First-principles data

| Crystal | Symmetry | Method | Electron band mass [m0] |
|---|---|---|---|
| Sb2O5 | P21/c, #14 | DFT (PBEsol) | 0.20 |